DFT results

UPb in Pm-3m, No. 221 was studied in SevenNet-l3i5 (machine-learned potential) (remark: doubtful: the cell is unstable against strain in DFT), where its single-crystal elastic constant C11 equals 53.92 GPa, its single-crystal elastic constant C12 equals 75.74 GPa and its single-crystal elastic constant C44 equals 27.68 GPa.

Within TM, Pd3In7 in Im-3m, No. 229 (uniaxial [001] strain of +2.4%) (remark: doubtful) is found to have a near-Fermi-level density of states (DOS, window half-width ≈ 0.4 eV) of 0.298 states/eV per atom.

Within DFT-LDA, Zr2CrWN4 in C2/m, No. 12 is found to have a calculated VBM–CBM gap of 0.00 eV.

AuVF6 in R-3, No. 148 was studied in HSE06 hybrid DFT, where its lattice constant a equals 5.460 Å, its lattice constant c equals 15.02 Å, its D_calc equals 4.650 g/cc, its mean nearest-neighbour distance equals 1.869 Å, its minimum distance from Au to its nearest neighbors equals 2.482 Å and its maximum first-shell bond length around gold equals 2.482 Å.